Simulation summary

Br₆Cs₂Mn (space group #225) | PBEsol+DMFT | long-time d-shell moment in the paramagnet (maximum over sites) 3.442 μ_B | largest instantaneous d-shell magnetic moment 3.642 μ_B
GeMn₂Si₃ (space group #38) | PBEsol+DMFT | long-time d-shell moment in the paramagnet (maximum over sites) 0.924 μ_B | largest instantaneous d-shell magnetic moment 1.988 μ_B
LaNi₃Pt₂ (space group #191) | PBEsol+DMFT | long-time d-shell moment in the paramagnet (maximum over sites) 0.277 μ_B | largest instantaneous d-shell magnetic moment 1.050 μ_B | quasi-particle mass in units of the bare band mass 1.984
CS₂V₂ (space group #164) | PBEsol+DMFT | long-time d-shell moment in the paramagnet (maximum over sites) 0.082 μ_B | largest instantaneous d-shell magnetic moment 1.747 μ_B | quasi-particle mass in units of the bare band mass 1.165
(001)-oriented AgS₈V₄ surface (space group #119), 4.8 Å film | PBEsol+DMFT | long-time d-shell moment in the paramagnet (maximum over sites) 1.100 μ_B | largest instantaneous d-shell magnetic moment 2.005 μ_B | quasi-particle mass in units of the bare band mass 2.201
VFe6Ir (space group P4/mmm) | PBEsol+DMFT | long-time d-shell moment in the paramagnet (maximum over sites) 2.154 μ_B | largest instantaneous d-shell magnetic moment 2.559 μ_B
rock-salt GaN (space group #225), vanadium incorporated on the gallium sublattice, 1 in 16 | PBEsol+DMFT | long-time d-shell moment in the paramagnet (maximum over sites) 1.963 μ_B | largest instantaneous d-shell magnetic moment 2.225 μ_B
O₈Pd₃Sb (space group #166), neutral v_O (next to 2 Pd and 1 Sb), 24-atom cell | PBEsol+DMFT | long-time d-shell moment in the paramagnet (maximum over sites) 0.056 μ_B | largest instantaneous d-shell magnetic moment 1.116 μ_B
Fe14CoPt (space group Pm-3m), neutral Fe vacancy (site 1 of 3), 32-atom cell | PBEsol+DMFT | long-time d-shell moment in the paramagnet (maximum over sites) 2.275 μ_B | largest instantaneous d-shell magnetic moment 2.624 μ_B
AuBa₂CuO₄ (space group #123), neutral v_Cu, 32-atom cell | PBEsol+DMFT | long-time d-shell moment in the paramagnet (maximum over sites) 0.036 μ_B | largest instantaneous d-shell magnetic moment 0.397 μ_B
2H-NbS₂ (space group #194) | PBEsol+DMFT | long-time d-shell moment in the paramagnet (maximum over sites) 0.232 μ_B | largest instantaneous d-shell magnetic moment 1.692 μ_B
(112̄0)-oriented AgCrTe₂ surface (space group #166), 3.9 Å film | PBEsol+DMFT | long-time d-shell moment in the paramagnet (maximum over sites) 3.586 μ_B | largest instantaneous d-shell magnetic moment 3.801 μ_B
(001)-oriented CuPdSn surface (space group #139), 6.8 Å film | PBEsol+DMFT | long-time d-shell moment in the paramagnet (maximum over sites) 0.000 μ_B | largest instantaneous d-shell magnetic moment 0.641 μ_B | quasi-particle mass in units of the bare band mass 1.007
A15 Nb₃Si (space group #223) | PBEsol+DMFT | long-time d-shell moment in the paramagnet (maximum over sites) 0.154 μ_B | largest instantaneous d-shell magnetic moment 1.727 μ_B
A15 AlV₃, Mn_Al, 1 in 8 | PBEsol+DMFT | long-time d-shell moment in the paramagnet (maximum over sites) 0.428 μ_B | largest instantaneous d-shell magnetic moment 2.123 μ_B
(110)-oriented AlRh₄ surface (space group #87), 4.2 Å film | PBEsol+DMFT | long-time d-shell moment in the paramagnet (maximum over sites) 0.230 μ_B | largest instantaneous d-shell magnetic moment 1.285 μ_B | quasi-particle mass in units of the bare band mass 1.352
Ga₂Mn₂Sn, (0001) surface slab, about 15 Å thick (on the ordered crystal's own axes), with Cd for the outermost Ga | PBEsol+DMFT | long-time d-shell moment in the paramagnet (maximum over sites) 2.795 μ_B | largest instantaneous d-shell magnetic moment 3.091 μ_B
Cl₂Cu₃H₆MgO₆ (space group #164) | PBEsol+DMFT | long-time d-shell moment in the paramagnet (maximum over sites) 0.882 μ_B | largest instantaneous d-shell magnetic moment 0.948 μ_B
FeLiO₆Pb₂ (space group #146) | PBEsol+DMFT | long-time d-shell moment in the paramagnet (maximum over sites) 4.666 μ_B | largest instantaneous d-shell magnetic moment 4.698 μ_B
HfNb₂O₉Sr₃ (space group #123) | PBEsol+DMFT | long-time d-shell moment in the paramagnet (maximum over sites) 0.163 μ_B | largest instantaneous d-shell magnetic moment 1.493 μ_B
Co4PtNi4 (space group I4/mmm), (110) surface, 15.9 Å film | PBEsol+DMFT | long-time d-shell moment in the paramagnet (maximum over sites) 1.754 μ_B | largest instantaneous d-shell magnetic moment 1.924 μ_B | quasi-particle mass in units of the bare band mass 4.247
alpha-MoB2 (space group P6/mmm) | PBEsol+DMFT | long-time d-shell moment in the paramagnet (maximum over sites) 0.134 μ_B | largest instantaneous d-shell magnetic moment 1.744 μ_B
Ag2CoSn3Se8 (space group R-3m), neutral Sn vacancy, 28-atom cell | PBEsol+DMFT | long-time d-shell moment in the paramagnet (maximum over sites) 0.123 μ_B | largest instantaneous d-shell magnetic moment 1.360 μ_B
BrCa₂FeO₃ (space group #129) | PBEsol+DMFT (remark: not the ground state) | long-time d-shell moment in the paramagnet (maximum over sites) 4.612 μ_B | largest instantaneous d-shell magnetic moment 4.647 μ_B
orthorhombic BFe₃ (space group #62) | PBEsol+DMFT | long-time d-shell moment in the paramagnet (maximum over sites) 1.606 μ_B | largest instantaneous d-shell magnetic moment 2.271 μ_B | quasi-particle mass in units of the bare band mass 2.927
full-Heusler GaNi₂Zr | PBEsol+DMFT | long-time d-shell moment in the paramagnet (maximum over sites) 0.101 μ_B | largest instantaneous d-shell magnetic moment 1.015 μ_B | quasi-particle mass in units of the bare band mass 1.280
Cr (space group Im-3m) | PBEsol+DMFT | long-time d-shell moment in the paramagnet (maximum over sites) 0.058 μ_B | largest instantaneous d-shell magnetic moment 1.924 μ_B
CrIr3 (space group Pm-3m), Mn substituting for Ir, 1 in 24 | PBEsol+DMFT | long-time d-shell moment in the paramagnet (maximum over sites) 2.433 μ_B | largest instantaneous d-shell magnetic moment 2.974 μ_B
MnSn4Se5 (space group I4) | PBEsol+DMFT | long-time d-shell moment in the paramagnet (maximum over sites) 4.813 μ_B | largest instantaneous d-shell magnetic moment 4.833 μ_B
MnNb₂S₄Se₂ (space group #156) | PBEsol+DMFT (remark: not the ground state) | long-time d-shell moment in the paramagnet (maximum over sites) 2.867 μ_B | largest instantaneous d-shell magnetic moment 3.178 μ_B
Fe5Ag4Ni (space group Pmmm) | PBEsol+DMFT | long-time d-shell moment in the paramagnet (maximum over sites) 2.599 μ_B | largest instantaneous d-shell magnetic moment 2.760 μ_B
LaNiO3 (space group R-3c), (11-20) surface, 5.4 Å film | PBEsol+DMFT (remark: doubtful: the cells may differ in a second way, such as a distortion that only some of them made, so their differences needn't come from the stated change) | long-time d-shell moment in the paramagnet (maximum over sites) 0.983 μ_B